DFT results

With DFT-PBEsol, we obtain for Zr2Si2TeSe (P4mm) a bulk modulus B of 87 GPa.